First-principles data

1. hydroxylated α-cristobalite SiO₂(101) with 4.9 single silanols per nm², reaction O-GaMe2* + H2O → O-GaMe(OH)* + CH4 (co-reactant's ligand exchange; following O-H* + GaMe3 → O-GaMe2* + CH4; the grafted Ga is bonded to one O and one OH of the surface), slab model with a 1.63 nm² lateral cell: r2SCAN+rVV10 zero-point correction to the activation barrier (from the adsorbed state) -0.14 eV, zero-point correction to the transition-state energy (relative to the separated reactants) -0.04 eV, zero-point correction to the adsorption energy before reaction 0.10 eV, zero-point correction to the reaction energy (from the separated reactants to the separated products) 0.04 eV
2. Si(100)-(2×1), with one H on each dimer atom, etch step (*Si)2(*SiH)SiH + HCl(g) → (*Si)2SiHCl + *SiH2 (HCl breaking the Si-Si dimer bond; biaxially strained by -2%), 1.14 nm² cell: r2SCAN+rVV10 zero-point correction to the activation barrier (from the adsorbed state) -0.05 eV, zero-point correction to the transition-state energy (relative to the separated reactants) -0.02 eV, zero-point correction to the adsorption energy before reaction 0.02 eV, zero-point correction to the reaction energy (from the separated reactants to the product) 0.07 eV
3. clean Si(001) 2×1, reaction C2H2(g) → C2H2* (addition to dangling bonds; one C atom bonds to each site) at the two atoms of one dimer (bare Ge and bare Ge), slab model with a 2.36 nm² lateral cell: r2SCAN+rVV10 zero-point correction to the activation barrier (from the adsorbed state) -0.01 eV, zero-point correction to the transition-state energy (relative to the separated reactants) 0.01 eV, zero-point correction to the adsorption energy before reaction 0.03 eV, zero-point correction to the reaction energy (from the separated reactants to the product) 0.13 eV